Task: estimate the GGA-PBE result for CuAu-I Ga$_{0.5}$Al$_{0.5}$As (remark: doubtful).
Answer: electron band mass 0.08 m_e